{"compound": "Mo3TiC2N2", "space_group": "P3m1, no. 156", "system": "Ti_Mo^{×} center (site 1 of 3), 32-atom cell, μ_i = μ_i(pure element)", "method": "HSE06", "remark": "doubtful: it includes the strain energy of another functional's geometry", "E_form [eV]": -1.11}
{"compound": "GaCrV2O6", "space_group": "R3, no. 146", "system": "Vac_V^{×} center (site 2 of 2), 40-atom cell, μ_i = μ_i(pure element)", "method": "r2SCAN+rVV10", "remark": "doubtful: it includes the strain energy of another functional's geometry", "E_form [eV]": 3.98}